Simulation summary

We ran PBE on hexagonal Sc3In and found that its bulk modulus is 63 GPa.